{"compound": "IrPdGeSi", "space_group": "Pm", "method": "DFT (PBE)", "V/N [Å³ per atom]": 15.6}
{"compound": "BiAs", "space_group": "R3m", "method": "r²SCAN+rVV10", "V/N [Å³ per atom]": 28.0}